With r2SCAN+U, we obtain for Na2VCl6 [P21/c] a nearest-neighbour bond length d(V–Cl) of 2.30 angstrom and a nearest-neighbour bond length d(Na–Cl) of 2.80 angstrom.

With r2SCAN, we obtain for Pd4BiSe [Imma] a nearest-neighbour bond length d(Pd–Se) of 2.57 angstrom and a nearest-neighbour bond length d(Pd–Bi) of 2.78 angstrom.

With r2SCAN, we obtain for K5IO6 [C2/m] a nearest-neighbour bond length d(I–O) of 1.90 angstrom and a nearest-neighbour bond length d(K–O) of 2.62 angstrom.

With r2SCAN, we obtain for Li3Mg2NbO6 [Fddd] a nearest-neighbour bond length d(Nb–O) of 2.00 angstrom, a nearest-neighbour bond length d(Li–O) of 2.04 angstrom and a nearest-neighbour bond length d(Mg–O) of 2.08 angstrom.

Calculations on BaZn [P63/mmc] with r2SCAN+rVV10 yield a dNN(Zn–Zn) of 2.69 angstrom and a nearest-neighbour bond length d(Ba–Zn) of 3.40 angstrom.

With r2SCAN, we obtain for CaAl2P2 [P63/mmc] a nearest-neighbour bond length d(Al–P) of 2.43 angstrom and a nearest-neighbour bond length d(Ca–P) of 2.92 angstrom.

With r2SCAN, we obtain for Ta4GeC2 [Cmcm] a nearest-neighbour bond length d(Ta–C) of 2.15 angstrom and a nearest-neighbour bond length d(Ta–Ge) of 2.56 angstrom.

With r2SCAN+U+rVV10, we obtain for bismuth manganese oxynitrate [P312] a nearest-neighbour bond length d(N–O) of 1.25 angstrom, a nearest-neighbour bond length d(Mn–O) of 1.85 angstrom and a nearest-neighbour bond length d(Bi–O) of 2.12 angstrom.